DFT results

[r²SCAN ΔSCF] InGaZnO₄ quenched into the amorphous state at 270 K ps⁻¹, Ga atom (with a share of the trapped electrons; neighbours O at 1.88, 1.88 and 1.93 Å; nearest metal In at 2.64 Å; 2.56 Å from the defect) at interstitial H (charge -1; as a hydroxyl; nearest metals Zn at 2.4 Å, Zn at 2.4 Å, In at 2.5 Å, Ga at 2.6 Å and In at 2.6 Å) (remark: not checked against measurements; a learned potential made the glass; metals trap two of the electrons, and in HSE06 such forms are almost never as stable as charge +1; without the cell's charged background, about 0.2 eV higher per unit of positive charge): Ga 2p binding energy relative to the average for gallium in the defect-free film = -0.39 eV
[RPBE//rev-vdW-DF2] the reaction SiBr3N(CH3)2* → N(CH3)2* + SiBr3* on Si-terminated NbSi2(10-12): transition-state energy referenced to the vapor-phase reactant = 1.89 eV
[rev-vdW-DF2] Hf single atom on pristine 1H-phase NbS₂ monolayer, free-standing, at its final position after adsorption (remark: the same calculation in r2SCAN+rVV10 missed its lab check): out-of-plane distance from the centre plane of the sheet = 2.46 Å
[HISS + transition-state theory with r²SCAN prefactors] H interstitial in amorphous In-Zn-O (In:Zn = 1:2), number of atoms: 156, sample index: 5 (remark: a learned potential made the glass; the activation energy is too high, to judge by measurements): Ea from an Arrhenius fit of the defect diffusivity over 100–400 °C, charge state +1 = 1.41 eV, log10 of the diffusion pre-exponential factor D0 in cm²/s, charge state +1, 100 to 400 °C = -0.6